gaseous CoCp(CO)(NH3) (name: ammine(carbonyl)(cyclopentadienyl)cobalt) was studied in PBE0-D3(BJ)//ωB97X-D3(BJ) (remark: not checked against measurements; a ground state's spin is unsure), where its vertical ionization energy equals 6.27 eV, its adiabatic ionization energy equals 5.85 eV and its adiabatic electron affinity (the anion is in loosely held pieces) equals 0.55 eV.